1. reaction Ru(acac)3* → Ru(acac)2* + acac* on Al-terminated RuAl(100), acac: acetylacetonate: harmonic transition-state theory on optB88-vdW//rev-vdW-DF2 (remark: the same calculation in rev-vdW-DF2 missed its lab check on barriers; the path may rise further; only an estimate, as no saddle converged) lg(k_fwd/s⁻¹) at 200 °C 7.9, lg(k_fwd/s⁻¹) at 300 °C 8.9, lg(k_fwd/s⁻¹) at 400 °C 9.6, log10 of the backward rate constant in site⁻¹ s⁻¹ at 300 °C and unit coverages -29.0, log10 of the reaction probability per incident gas molecule at 300 °C 0.0
2. wurtzite AlN with Mg on 25% of the cation sites and Ta on 12.5% of the cation sites, (0001) film at +3% biaxial strain, one quasi-random Al30Mg12Ta6N48 cell: r²SCAN+rVV10 average effective coordination number of N 3.8, average bond length lav of N 1.953 Å
3. gaseous HfCp2(OMe)2, name: bis(cyclopentadienyl)dimethoxohafnium: ωB97M-V//ωB97X-D3(BJ) (remark: not checked against measurements; more diffuse functions might bind the anion more; the ion is at best metastable) EA_adiab -0.43 eV, vertical electron detachment energy of the anion 0.11 eV
4. cubic strontium titanium oxide, point defect B_{O}, dopant-favourable growth limit, (Δμ_B, Δμ_O) = (-0.77, -4.62) eV with respect to the elements: r²SCAN with HSE06 band edges + a hydrogenic model with r²SCAN's band mass (remark: not checked against measurements) defect formation energy at the valence band maximum (q = +4) -9.81 eV, defect formation energy at the valence band maximum (q = +3) -6.49 eV, defect formation energy at the valence band maximum (q = +2) -3.17 eV, defect formation energy at the valence band maximum (q = +1) 0.16 eV, defect formation energy at the valence band maximum (q = 0) 3.49 eV
5. polar orthorhombic (Pca21) Hf₀.₅Zr₀.₅O₂ with Ge on 6.25% of the cation sites, (001) layer strained biaxially by -3%, random alloy modelled by a single Hf₁₅Zr₁₅Ge₂O₆₄ SQS, no domain walls, long axis as 1 and polarization direction as 3, fluorite taken as the nonpolar reference: DFT (LDA) (remark: not checked against measurements) piezoelectric tensor element e31 -0.74 C m⁻², piezoelectric tensor element e32 -1.72 C m⁻², piezoelectric tensor element e15 -0.05 C m⁻², piezoelectric tensor element e24 0.75 C m⁻²
6. the reaction RhCp(CO)2* + O* → Rh(CO)2* + cyclo[CH(O)CHCHCHCH]* on Rh(111) precovered with 5.1 O per nm², 1.57 nm² cell: harmonic transition-state theory on rev-vdW-DF2 (remark: this method missed its lab check on clean surfaces' barriers; the barrier may be too low, as DFT didn't follow the whole path; DFT didn't follow the whole path; may be too fast, as any rise to the separated fragments isn't counted) log10 of the forward rate constant in s⁻¹ at 200 °C, per site at unit coverages -11.1, log10 of the forward rate constant in s⁻¹ at 300 °C, per site at unit coverages -6.8, log10 of the forward rate constant in s⁻¹ at 400 °C, per site at unit coverages -3.8
7. polar orthorhombic (Pca21) ZrO2 with B on 12.5% of the cation sites and compensating vacancies on 3.12% of the O sites, stress-free, one quasi-random Zr28B4O62 cell: DFT (LDA) (remark: the polar phase is strongly distorted) average low-frequency dielectric constant at constant strain 23.9, static relative permittivity εr along the long axis a at constant strain 19.8, strain-clamped static dielectric constant εbb 23.1, κ along the polar axis c (static, fixed strain) 28.8
8. clean TiN(100) surface, reaction MoOCl4 → MoOCl3* + Cl* at a full inhibitor layer of acetylacetone (enol) (bound by Hacac → C5H7O2* + ½ H2; 3.4 per nm²), A = 1.78 nm² per cell: optB88-vdW//r²SCAN+rVV10 (remark: not checked against measurements; a product has no bond to the surface, and might desorb; its electronic state is in doubt) ΔE, separated reactants → adsorbed products -1.99 eV
9. polar orthorhombic (space group No. 29) HfO₂ co-substituted with Gd (12.5% of cation sites) and Si (6.25% of cation sites) plus compensating O-site vacancies (3.12% of O sites), fully relaxed, one Hf₂₆Gd₄Si₂O₆₂ special quasirandom structure (SQS), single-domain, x_1 along the long axis and x_3 along P, with P referenced to fluorite: DFT (LDA) (remark: not checked against measurements; the polar phase is strongly distorted) stiffness coefficient C44 70 GPa, stiffness coefficient C55 56 GPa, stiffness coefficient C66 94 GPa
10. electron ionization of gaseous As(OH)₂ with neutral loss of As(OH) to leave OH⁺ and 2 free electrons: B2GP-PLYP-D3(BJ)//ωB97X-D3(BJ) (remark: not checked against measurements) thermodynamic energy threshold E_thr at 0 K 16.43 eV
11. pair of neutral P and Y atoms in vacuum, ΔE = E_pair − ΣE_atom, lowest electronic state identified: scalar-relativistic r²SCAN (remark: not checked against measurements) potential energy of interaction with the atoms 0.5 Å apart 1155.0 eV, potential energy of interaction with the atoms 0.6 Å apart 651.2 eV, potential energy of interaction with the atoms 0.7 Å apart 401.8 eV, potential energy of interaction with the atoms 0.8 Å apart 264.5 eV, potential energy of interaction with the atoms 0.9 Å apart 176.2 eV, potential energy of interaction with the atoms 1 Å apart 116.5 eV
12. bare Si(100) slab with p(2×2) dimer buckling, N atom (bonded to N and C, and to Si of the surface) of intact adsorbed benzotriazole, surface concentration Γ = 0.85 nm⁻²: r²SCAN ΔSCF on r²SCAN+rVV10 geometries (remark: its lab check passed, but had no case like this; less sure, as electrons probably drifted into a level that the hole pulls down) nitrogen 1s ionisation energy referred to the adsorbate-free surface's vacuum level after calibration against a single measured line 406.05 eV
13. Ti(OiPr)4 adsorbed on bare Ir(111), undissociated, 0.63 molecules/nm²: r²SCAN+rVV10 Bader charge on the adsorbate (net, positive for electron loss) 0.13 e, change in work function on adsorption (ΔΦ) -1.90 eV
14. one K atom on free-standing monolayer 1H-TaS2 with O in place of one S of the upper face: rev-vdW-DF2 (remark: the same calculation in r2SCAN+rVV10 missed its lab check) binding energy at the most stable site, relative to the free atom (positive = bound) 3.66 eV, penetration transition-state energy vs. free atom 4.20 eV, formation energy at the most stable site, referenced to bulk K -2.83 eV, energy at the through-sheet saddle point with respect to bulk potassium 5.03 eV, energy at the global minimum site vs. adatom on the pristine sheet -0.25 eV, energy change from an adatom on the pristine sheet to the transition state for crossing the sheet 7.61 eV
15. TaC (B1) Σ3(55-1)/(117)[1-10] ATGB: RPBE (remark: not checked against measurements; a lower structure may exist) grain boundary formation energy 1.635 J m⁻²
16. amorphous oxide with a metal composition of In:Ga:Zn = 1:1:2, O atom (neighbours Ga at 1.82 Å (which has 4 O), Zn at 1.89 Å (4 O), Zn at 1.92 Å (3 O); 2.69 Å from the defect) at interstitial H (charge 0; as H on metal; nearest metals Zn at 1.6 Å, Zn at 2.1 Å, Zn at 2.8 Å, Zn at 3.2 Å and In at 3.3 Å): LAK on r²SCAN geometries (remark: a learned potential made the glass; the structure isn't a minimum in HSE06; this form is never the stable one in HSE06) spin-up minus spin-down s-electron count in the atomic PAW sphere 0.005 electrons, on-site p spin magnetisation within the PAW radius 0.070 electrons